Sn impurity at the hcp Ru (10-11)[1-210] symmetric tilt GB, areal solute density 1.52 atoms/nm² by DFT (PBEsol) (remark: the same calculation in r2SCAN missed its lab check) => segregation energy from its most stable site in bulk Ru (negative if bound) (most stable site) -0.25 eV